According to HSE06, a neutral interstitial N atom in Fe8MnPdPt2 (space group Pm) (24-atom simulation cell, with respect to the elemental phases) (remark: not the ground state; doubtful: it includes the strain energy of another functional's geometry) has a formation energy of 0.98 eV.

At the r2SCAN+D4 level, a neutral In vacancy (site 6 of 8) in In8P4As3Sb (space group Cm) (32-atom cell, from the pure elements) (remark: doubtful) shows a formation energy of 3.91 eV.

At the PBEsol level, a neutral interstitial H atom in Ca6S5 (space group C2/m) (33-atom simulation cell, S-rich chemical potentials) shows a formation energy of -0.78 eV.

According to r2SCAN+SOC, a neutral Al vacancy in Zr4GaAl (space group P4/mcc) (24-atom cell, from the pure elements) has a formation energy of 2.45 eV.

According to HSE06, a neutral Pt vacancy (next to 3 Al, 4 Pt, 3 Sc and 1 Y) in Al2Pt4ScY (space group P-6m2) (32-atom simulation cell, with respect to the elemental phases) (remark: doubtful: it includes the strain energy of another functional's geometry) has a formation energy of 2.65 eV.

According to PET-MAD-S 1.6 (machine-learned potential), a neutral vanadium antisite on the Ta site (site 2 of 2) in N6NbTa2V3 (space group P-6) (36-atom simulation cell, with respect to the elemental phases) has a formation energy of 0.83 eV.

At the r2SCAN+SOC level, a neutral Sc-on-Hf antisite in ScHfN2 (space group P63/mmc) (32-atom cell, from the pure elements) (remark: doubtful: it includes the strain energy of another functional's geometry) shows a formation energy of -0.45 eV.

According to PBEsol, a neutral Zn vacancy (next to 2 Ag and 10 Zn) in AgZn5 (space group P-62m) (36-atom cell, Zn-rich) (remark: doubtful) has a formation energy of 0.34 eV.

At the r²SCAN level, a neutral Rb vacancy in BiK2Rb (space group Fm-3m) (32-atom simulation cell, with respect to the elemental phases) shows a formation energy of 0.75 eV.

According to HSE06, a neutral C interstitial in TiNi2Al5 (space group I4/mmm) (32-atom cell, from the pure elements) (remark: doubtful: it includes the strain energy of another functional's geometry) has a formation energy of 0.68 eV.

According to mBEEF, a neutral Pd-on-Bi antisite in Ca2Pd3Bi (space group R-3m) (24-atom cell, from the pure elements) (remark: doubtful: it includes the strain energy of another functional's geometry) has a formation energy of -0.25 eV.

According to r²SCAN, a neutral Ti vacancy in Ga2MgTi (space group P4/mmm) (32-atom simulation cell, with respect to the elemental phases) has a formation energy of 1.23 eV.